DFT results

SrEuAu2P2 (Imm2) was studied in PET-OMat-S (machine-learned potential), where its bulk elastic modulus equals 67 GPa.
Within MACE-MPA-0 (machine-learned potential), TaNb2Mn3Co3Ga3 (Imm2) is found to have a bulk elastic modulus of 185 GPa.
the V-Ru compound V2Ru (I4/mmm) was studied in DFT (r2SCAN), where its bulk elastic modulus equals 253 GPa.
Within DFT (PBEsol), IrPTe (P213) is found to have a bulk elastic modulus of 175 GPa.
Within PET-OMAD-S (machine-learned potential), the Pt-Ag compound PtAg (P-6m2) is found to have a bulk elastic modulus of 180 GPa.
NbRuNiAl (I-4m2) was studied in DFT (PBEsol), where its bulk elastic modulus equals 217 GPa.
TiWC (I41md) was studied in DFT (PBEsol), where its bulk elastic modulus equals 241 GPa.
Within MACE-MPA-0+D3(BJ) (machine-learned potential), InGa2S2Se (Cm) is found to have a bulk elastic modulus of 30 GPa.